First-principles data

amorphous Zn65Ga35 oxide / r2SCAN (remark: a learned potential made the glass) / static relative permittivity εr 12.5
amorphous SiBPOx (Si:B:P = 50:35:15) / r²SCAN with HSE06's shift (remark: a learned potential made the glass) / calculated Tauc optical gap 7.97 eV / n (λ = 633 nm) 1.485